Computed values

Crystal; System; Method; Remark; Surface energy per unit area (mean of both faces) [J/m2]; Energy difference E − E_m (m: bulk monoclinic P21/c phase) [meV per cation]; Absolute difference in E_vac between the top and bottom surfaces [eV]
substrate-free HfO2 film 8 cation layers thick, cut parallel to the (111) plane of the monoclinic P21/c crystal; adsorbate-free; r2SCAN+rVV10; not checked against measurements; 1.73; 328.0; 0.00